DFT results

1. rutile SnO2, Al_Sn-Al_Sn pair, charge -1, spin 1/2, about Cs symmetry, nucleus: Sn with 6 O at 2.05 to 2.10 Å, 4.69 Å from the atom with the most spin, mean of 2 alike: DD-PBE0 on HSE06 geometries (remark: the isotropic part lacks core polarization) isotropic ¹¹⁹Sn hyperfine coupling a 12.2 MHz, axial ¹¹⁹Sn hyperfine coupling b (A∥ = a + 2b) -1.19 MHz